crystal  case  method  remark  isotropic ⁹¹Zr HFCC [MHz]
monoclinic ZrO2  C_i, charge +1, spin 1/2, about C1 symmetry, nucleus: Zr with 7 O at 2.08 to 2.24 Å and 1 C at 2.39 Å, 2.39 Å from the atom with the most spin  HSE06  this charge is never the stable one; the isotropic part is numerically unsure by about 3 MHz; the isotropic part lacks core polarization  25.0